Simulation summary

InAlSb2 (space group R3m) by r²SCAN (remark: without LO-TO splitting) → highest Γ-point phonon frequency 311 cm^-1